Computed values

Calculations on L12 NbRu3 (space group Pm-3m) with r2SCAN-L yield a density of states N(E) averaged over approximately E_F ± 0.4 eV of 1.119 states/eV per atom.